Calculated properties

- CuH on η2-CuAl(001), Al/Cu termination, axes chosen so that b < c < a: rev-vdW-DF2 d(Cu_ads–Al_surf), shortest 2.48 Å, shortest bond between an Cu atom of the adsorbate and an Cu atom of the surface 2.50 Å, d(H_ads–Al_surf), shortest 1.77 Å, d(Cu–H) in the adsorbate 1.63 Å
- amorphous indium gallium zinc oxide with an atomic ratio of In:Ga:Zn = 2:1:2, O atom (bonded to 2 In and 1 Ga; 3.04 Å from the defect) at an O vacancy holding two H (charge +2; as one H on metal and a hydroxyl; the missing O was bonded to 3 In and 1 Zn; nearest metals Zn at 1.9 Å, In at 2.1 Å, In at 2.2 Å, Ga at 3.7 Å and In at 3.8 Å): LAK on r2SCAN geometries (remark: such values missed their lab check; a learned potential made the glass) ¹⁷O quadrupole coupling constant (C_Q) 2.30 MHz
- alpha-quartz SiO$_2$, S$_{\mathrm{O}}$–H$_{\mathrm{i}}$, net spin 0 μB at charge +1 and 1 μB at charge 0, in a metastable form at charge 0: r2SCAN + one-dimensional multiphonon theory with HSE06 coupling (remark: one charge is never the lowest (negative U); one vibration describes it poorly; from an extrapolated curve; such values missed their lab check badly, and real capture can be far faster) direct multiphonon electron capture cross-section at 300 K, charge state +1 2.6e-14 cm²
- hexagonal GeO$_2$, Y$_{\mathrm{Ge}}$, net spin 2 μB at charge +1 and 1 μB at charge 0: DD-r2SCAN (remark: it has rearranged away from the named sites; the same atoms are lower as another defect; the spin is unsure; a real capture probably passes through an excited state; one vibration describes it poorly; from an extrapolated curve; such barriers missed their lab check, and real ones can be far lower) classical activation energy for hole capture at charge 0, from the CC diagram 0.34 eV
- amorphous indium gallium zinc oxide with an atomic ratio of In:Ga:Zn = 3:1:1, O atom (bonded to 3 In; 2.82 Å from the defect) at an O vacancy with one H 2.8 Å away (charge -1; as H on metal; the missing O was bonded to 3 In; the metals nearest to the vacant site are In at 1.6 Å, In at 1.8 Å, In at 2.3 Å, In at 3.2 Å and Ga at 3.6 Å): LAK on r2SCAN geometries (remark: such values missed their lab check; a learned potential made the glass; it may ionize in a larger cell; metals trap two of the electrons, and in HSE06 such forms are almost never as stable as charge +1) ¹⁷O quadrupole coupling constant (C_Q) 4.22 MHz
- GaN(0001), with three Cl for every four top Ga atoms, one impact of a neutral 25 eV Ar atom, incident along the normal, aimed at a point 0.1 Å from the highest atom, which is Cl, on a line that passes 0.13 Å from Cl 2.1 Å above the top and 0.40 Å from Ga at the top, slab at 0 K, at the moment of the greatest force on the projectile: r2SCAN molecular dynamics (remark: the total energy wasn't well conserved; one trajectory, not a mean) kinetic energy of the projectile 6.91 eV
- alpha-Al$_2$O$_3$, Hf$_{\mathrm{Al}}$–V$_{\mathrm{O}}$, charge -2, spin 1/2, about C1 symmetry: PBEsol on HSE06 geometries net spin magnetization summed over all Al sites 0.32 electrons, net spin magnetization summed over all Hf sites 0.40 electrons, net spin magnetization summed over all O sites 0.28 electrons
- hydrogenated amorphous silicon carbide (SiC:H) with 42% H (modelled as Si40C44H60), reaction Si-H + H2S → Si-SH + H2 of one molecule with one Si-H bond, at one 1.5 Å bond picked for a low transition state, with the attacked Si bonded to 1 H and 3 C, and the leaving H to 1 Si, at the transition state: r2SCAN+rVV10 (remark: the glass is a bond-switching model) magnitude of the imaginary frequency with all other glass atoms fixed 605 cm⁻¹, interatomic distance from the attacked Si center to the leaving-group H 1.85 Å, Si–S_mol distance at the attacked Si 2.70 Å, distance d(S–H) between the molecule's S and the H being transferred 1.96 Å, H···H separation (leaving atom to transferred atom) 0.85 Å